amorphous SiO2 with 4.1 OH per nm², band of the umbrella of CH3 bonded to C (one mode per cell) at the reacting site after the step (O)2Hf(NEtMe)2* + H2O → (O)2Hf(NEtMe)(OH)* + HNEtMe (earlier: Hf(NEtMe)4 binds at O-H and loses NEtMe as HNEtMe, then the grafted group loses NEtMe as HNEtMe to another O-H), 1.5 nm² cell
functional: PBEsol
remark: not checked against measurements; one small patch, and a learned potential made the glass; the product may have lower forms; rough, from few k-points
infrared intensity per cell, sum of the two in-plane polarizations: 12 km/mol